DFT results

* Si(100)-(2×1), with one H on each dimer atom, reaction Si-H* + InMe3 → Si-InMe2* + CH4 (ligand exchange on a hydrogen-ended surface), 1.18 nm² cell: RPBE//r²SCAN+rVV10 (remark: not checked against measurements) surface reaction barrier from the adsorbed reactant, E_act 1.16 eV, transition state energy with respect to the isolated reactants 1.43 eV, activation energy of the reverse reaction starting from the adsorbed products 2.10 eV, maximum uphill energy along the full pathway through desorption, from any state to any later one 1.43 eV
* α-cristobalite SiO2(101) with 4.9 single silanols per nm², etch step (*O)2TiF2 + HF(g) → (*O)TiF3 + *OH (HF breaking the Ti-O back bond; once the site has reacted with 1 HF; Ti in place of the reacting Si atom; the site also has a dative bond to *OH), 1.63 nm² cell: RPBE//r²SCAN+rVV10 (remark: r2SCAN+rVV10 missed its lab check on barriers) E(TS) − E(adsorbed reactants) 0.70 eV, barrier height relative to the separated reactants 0.31 eV, reverse barrier from an intermediate 0.34 eV